amorphous In-Ga-Zn oxide (In:Ga:Zn = 1:4:1), O atom (neighbours Ga at 1.85 Å (which has 4 O), Ga at 1.91 Å (5 O), Ga at 2.05 Å (5 O); 2.34 Å from the defect) at an O vacancy (charge +2; the missing O was bonded to 1 In and 2 Ga; nearest metals Ga at 2.1 Å, Ga at 2.3 Å, Ga at 2.5 Å, In at 2.9 Å and Ga at 2.9 Å), 1 eV broadening, energy scale calibrated to ZnO's measured peak
functional: r2SCAN with half a core hole
remark: such values missed their lab check; a learned potential made the glass
onset of the O K-edge absorption (where the cross-section reaches 0.25 Mb): 532.20 eV
centroid of the O K-edge absorption (over 528 to 548 eV): 539.15 eV
peak energy of the O K-edge absorption (1st of 2 peaks): 534.4 eV
peak energy of the O K-edge absorption (2nd of 2 peaks): 540.3 eV

interstitial O in amorphous In-Ga-Zn oxide (In:Ga:Zn = 3:2:1)
functional: HSE06 (relaxed in HSE06)
remark: a learned potential made the glass; not checked against measurements, and a related check on crystals missed
standard deviation over sites of the effective correlation energy U: 0.37 eV

gas-phase ligand exchange TiHCpCl2 + AlH3 → TiH2CpCl + AlH2Cl
functional: collision-limit rate theory on PBE0-D3(BJ)//ωB97X-D3(BJ)
remark: not checked against measurements; no saddle was found, and the real rate may be far lower; the pair may be trapped as a complex
log10 of an upper bound on the rate constant in cm³ molecule⁻¹ s⁻¹ (100 °C, high-pressure limit): -12.8
log10 of an upper bound on the rate constant in cm³ molecule⁻¹ s⁻¹ (200 °C, high-pressure limit): -11.8
log10 of an upper bound on the rate constant in cm³ molecule⁻¹ s⁻¹ (300 °C, high-pressure limit): -11.2
log10 of an upper bound on the rate constant in cm³ molecule⁻¹ s⁻¹ (400 °C, high-pressure limit): -10.7

N(CH3)2* dissociation to CH3NCH2* and H* on Mo/Si-terminated t-MoSi2(110)
functional: optB88-vdW//rev-vdW-DF2
remark: not checked against measurements
reaction energy (each species adsorbed separately): -0.27 eV

Ge–Ge oxidation in GeH2(OH)–GeH3 (Ge cluster model) by ClO⁻(aq), 1 M etchant, +3 explicit H2O, multi-step oxidation
functional: B3LYP-D4/C-PCM
remark: this method missed its lab check; only the oxidant's O transfer was searched, and its Cl transfer may be much faster; ωB97M-V's barriers for Ge and SiGe are far above those from measured etch rates
Gibbs energy rise at 25 °C (between the two points that set ωB97M-V's barrier): 72.4 kJ/mol

anatase TiO2 (I41/amd), N-on-O substitution (N(O)), total spin moment of 1 μB in the +2 charge state and 0 μB in the +1 charge state, with a metastable structure in the +1 charge state
functional: HSE06
remark: one charge is never the lowest (negative U); it has rearranged away from the named sites; a lower electronic state was found; such values missed their lab check
relaxation energy (charge +2, from the geometry of charge +1): 1.36 eV
relaxation energy (charge +1, from the geometry of charge +2): 1.29 eV

MoP (P-6m2), Na on Mo's site, rich limits set by the pure elements or spontaneous vacancies, ignoring other compounds
functional: RPBE on r2SCAN geometries
remark: not checked against measurements
solution energy (Mo-rich, Na from bulk Na): 2.63 eV
solution energy (P-rich, Na from bulk Na): 1.38 eV

abstraction reaction TaCl5 + GeH3 → TaCl4 + GeH3Cl in the gas phase
functional: ωB97M-V//ωB97X-D3(BJ)
remark: this method missed its lab check on transition metals' reaction enthalpies; strong spin-orbit coupling is left out
reaction enthalpy at 298 K: -66.6 kJ/mol
Gibbs energy of reaction at 100 °C and 1 bar: -73.4 kJ/mol
Gibbs energy of reaction at 200 °C and 1 bar: -75.0 kJ/mol
Gibbs energy of reaction at 300 °C and 1 bar: -76.4 kJ/mol
Gibbs energy of reaction at 400 °C and 1 bar: -77.7 kJ/mol

clean Ni(111) single-crystal surface, ordered monolayer of the carboxylic acid C13H26O2 (R-COOH → RCOO* + ½ H2, R = dodecyl), 4.81 molecules per square nanometre, with 1 in the computational cell
functional: optB88-vdW on rev-vdW-DF2 geometries
remark: not checked against measurements; uncertain by about 0.2 μB
change in the ferromagnetic slab's spin moment on coating: 0.2 μB per molecule

C on Si's site with added F near the interface of nitrided SiO2 on the polar faces of 4H-SiC, 3.2 Å deep on the 4H-SiC side of interface 1, nitrided SiO2/Si-face 4H-SiC(0001)
functional: r2SCAN
remark: one site in one model; not checked against measurements
passivation reaction energy (negative if exothermic) exchanging atoms with F2 molecules (Fermi level at mid-gap of 4H-SiC): -1.12 eV
passivation reaction energy (negative if exothermic) from HF, releasing 1/2 H2 (Fermi level at mid-gap of 4H-SiC): 1.70 eV

initially clean diamond(100)-(2×1) with symmetric dimers after adsorption of 19.8 Cl atoms per nm², reaction 1/2 Cl2(g) → Cl(surface), surface unit cell of 1.01 nm²
functional: r2SCAN+rVV10
remark: this method missed its lab check on metals; a rebuilt layer, which a real surface needn't reach; r2SCAN+rVV10's magnetism here may be an artefact
mean reaction energy (from zero up to this coverage): -0.79 eV
mean reaction energy (from 15.8 per nm² up to this coverage): 0.31 eV

amorphous indium-zinc oxide (2:1 In:Zn), O atom (bonded to 3 In and 1 Zn at 2.10 to 2.23 Å), undefected host, quenched structure no. 3
functional: LAK on r2SCAN geometries
remark: such values missed their lab check; a learned potential made the glass
quadrupole coupling C_Q of ¹⁷O: -1.92 MHz

β-Si3N4(0001) with 6.0 OH and 6.0 NH per nm², those unreacted N-H bonds that were held in place (8 per cell) around the step O-H* + SiMe3(NMe2) → O-SiMe3* + HNMe2, 1.5 nm² cell
functional: finite-field PBEsol
remark: not checked against measurements; the product may have lower forms; each bond is taken as a local mode
summed infrared intensity of their stretches (after the step, field normal to the surface): 105 km/mol

a-InGaZnO4 with 6.9 surface OH sites per nm², band of the bend of OH bonded to two Zn (mixed with the bend of OH bonded to Ga; the higher in wavenumber of 2 such; one mode per cell) at the reacting site before the step O-H* + O-SiH2(NEt2)* → (O)2SiH2* + HNEt2 (earlier: SiH2(NEt2)2 binds at O-H and loses NEt2 as HNEt2), 1.2 nm² supercell
functional: r2SCAN+rVV10
remark: one small patch, and a learned potential made the glass
share of the named motion in the band: 61 %

product complex of the gas-phase protolysis NiCp(NO) + CH3OH → Ni(CH3O)(NO) + CpH, calculated as a singlet
functional: ωB97X-D3(BJ)
remark: spin-contaminated
H-C distance (bond that the reaction forms): 1.11 Å
H-C Mayer bond order (bond that the reaction forms): 0.88

4H-SiC, As-on-Si substitution neighboring a Cl-on-C substitution (As(Si)–Cl(C)), 4H polytype, charge -1, spin 1/2, on the hexagonal site of C and the hexagonal site of Si, about C1 symmetry, nucleus: Si with 4 C at 1.88 to 1.89 Å, 2.66 Å from the atom with the most spin
functional: PBEsol on HSE06 geometries
remark: the isotropic part lacks core polarization
isotropic ²⁹Si hyperfine coupling a: -16.6 MHz
axial ²⁹Si hyperfine coupling b (A∥ = a + 2b): -1.92 MHz

Al-doped ferroelectric ZrO2 (Pca21, 12.5% cation substitution, 3.12% of O sites vacant for charge compensation) with dopants filling adjacent (001) cation planes one after another, σ = 0, Zr28Al4O62 supercell
functional: r2SCAN+rVV10
remark: not checked against measurements; the polar phase is strongly distorted; uncertain, as one strain is very soft
Hill bulk modulus: 184 GPa
Hill shear modulus: 75 GPa

a-C:H network whose H atomic fraction is 36% (represented by C96H54), reaction C=C + NH3 → C(NH2)-CH of one molecule with one C=C bond, representative 1.32 Å C=C bond, attacked C with 3 C neighbours, partner C with 3 C neighbours at 116° and 126° to the double bond
functional: r2SCAN+rVV10
remark: this method missed its lab check on reaction energies; the glass is a bond-switching model
reaction energy (from the free gas and the empty glass, negative if favourable): 1.29 eV

BH3* dissociating to BH2* + H* on Rh(111) at 2.5 Me-amd/nm², 1.57 nm² cell, Me-amd: N,N'-dimethylacetamidinate
functional: r2SCAN+rVV10//rev-vdW-DF2
remark: the same calculation in rev-vdW-DF2 missed its lab check on clean surfaces' barriers; any barrier to entering the layer is left out; the slab's lower magnetic state isn't used
energy of the transition state relative to the gas-phase reactant: -2.87 eV

bare (001) surface of C54-TiSi2, surface Ti atom (bonded to H and 8 Si, and to Si of the adsorbate; 0.1 Å below the adsorbate-free surface's top heavy atom) beside intact adsorbed SiH2(NHtBu)2, adsorbate coverage of 0.64 per nm²
functional: RPBE ΔSCF on r2SCAN+rVV10 geometries
remark: its lab check passed, but had no case like this; the thin slab distorts; the surface is metastable, as it has a lower form; its calibration, in a metal, may not carry over; at best metastable, as a reacted form is lower
core-level Ti 2p3/2 binding energy (from the Fermi level, calibrated to one measured line): 453.78 eV

Σ5 (310) symmetric tilt grain boundary about the [001] axis in L12 Al3Sc, with Ag substituting for Al, boundary loaded with 0.95 solute atoms per nm²
functional: r2SCAN
shortest Ag-Al distance: 2.66 Å
shortest Ag-Sc distance: 3.10 Å
expansion normal to the boundary, relative to the clean one: -0.01 Å

monoclinic HfO2, N-on-O substitution neighboring a Sr-on-Hf substitution (N(O)–Sr(Hf)), charge +2, spin 1/2, on the O site with 3 Hf at a mean 2.08 Å, about C1 symmetry, nucleus: Hf with 7 O at 2.03 to 2.36 Å, 3.24 Å from the atom with the most spin
functional: DD-PBE0 on HSE06 geometries
remark: the isotropic part lacks core polarization
isotropic ¹⁷⁷Hf hyperfine coupling a: 17.4 MHz
axial ¹⁷⁷Hf hyperfine coupling b (A∥ = a + 2b): 1.88 MHz

ordered In0.5Al0.5P (P-4m2), As-on-P substitution (As(P)), atoms exchanged with reservoirs of the pure elements
functional: rev-vdW-DF2 with HSE06 band edges
remark: not checked against measurements
formation energy with Fermi level in mid gap: 0.18 eV
most stable charge with Fermi level in mid gap: 0.00 e

solid Fe(C6H8P)(C5H5) (C6H8P has SMILES PCc1cc[cH-]c1), molecular crystal, sp. gr. P21/c, Z(primitive) = 4
functional: r2SCAN+rVV10//rev-vdW-DF2
remark: the same calculation in rev-vdW-DF2 missed its lab check on differences between like compounds
static sublimation energy (no vibrations): 98.4 kJ/mol
sublimation enthalpy at 298 K: 93.6 kJ/mol

aqueous cleavage of the Si-O bond of Si(CH2CH2CF3)(CH3)2-OSiH3 (a cluster model of a silylated oxide or low-k film) by acid hydrolysis with H3O⁺, explicit solvation by 3 further H2O, 1 mol dm⁻³ etchant, by an associative mechanism
functional: PBE0-D3(BJ)/SMD//B3LYP-D4
remark: this method missed its lab check; probably too high, as the hydronium must stay beside the bond
Gibbs energy barrier at 25 °C (largest rise from the reactants or any minimum reached first): 102.1 kJ/mol
log10 of the Eyring rate per bond in s⁻¹ (25 °C, 1 mol/L of etchant): -5.1

NH2- and H-passivated Si(100)-2×1 (one of each per dimer, NH2 lining one side of the row and H the other), C atom (bonded to 3 H and C; one of 3 alike) of intact adsorbed AlEt3, adsorbate coverage of 0.85 per nm²
functional: r2SCAN on r2SCAN+rVV10 geometries
Bader charge of C (ground state): 0.03 e
Bader charge of C (with the core hole, counting its charge): -1.11 e
adsorbate's gain of Bader electrons with the core hole (which overstates the charge transfer): 0.08
range of the initial-state C 1s shifts over the like atoms (highest less lowest): 0.11 eV

F-43m BP with [Te_P] = 1.3×10²¹ cm⁻³ (3.12% of P sites), periodic dopants in charge state q = 0, undoped lattice parameters from r2SCAN, w/o SOC
functional: r2SCAN
remark: not checked against measurements
computed band gap of the undoped host: 1.411 eV

ScN (Fm-3m)
functional: r2SCAN
lattice constant a: 4.497 Å
expt.: a = 4.51 Å (rock-salt)

IrSi (Pnma), dissolved Zn, rich limits set by the pure elements or spontaneous vacancies, ignoring other compounds
functional: RPBE on r2SCAN geometries
remark: not checked against measurements
equilibrium activation energy of diffusion as an interstitial, from its most stable site (Ir-rich): 2.12 eV
equilibrium activation energy of diffusion as an interstitial, from its most stable site (Si-rich): 2.83 eV

Ta4N5 (I4/m), Ti-on-Ta substitution (Ti(Ta)), element-rich limits at μi = μi(pure element) or where a vacancy formation energy reaches zero, other compounds neglected
functional: RPBE on r2SCAN geometries
remark: not checked against measurements
solution energy (Ta-rich, Ti from bulk Ti): -1.32 eV
solution energy (N-rich, Ti from bulk Ti): -3.09 eV

hydroxylated rutile SnO2(110) with 4.7 terminal and 4.7 bridging OH groups per nm², reaction O-H* + WF6 → O-WF5* + HF (first ligand exchange), surface cell area 1.29 nm²
functional: r2SCAN+rVV10
remark: sensitive to the slab's thickness
zero-point correction to the activation barrier (from an intermediate): -0.03 eV
zero-point correction to the transition-state energy (relative to the separated reactants): 0.01 eV
zero-point correction to the reaction energy (from the separated reactants to the separated products): -0.09 eV

the aqueous oxidation of the Ge-Si bond of Ge(SiH3)(OH)2-SiH3 (a cluster model of SiGe) by H2O2, 1 further explicit water, etchant at 1 mol/L, multistep oxidation
functional: DLPNO-CCSD(T)/CBS//B3LYP-D4 plus ωB97M-V/SMD solvation
remark: this method missed its lab check; ωB97M-V's barriers for Ge and SiGe are far above those from measured etch rates
log10 of the Eyring rate per bond in s⁻¹ (25 °C, 1 mol/L of etchant): -4.9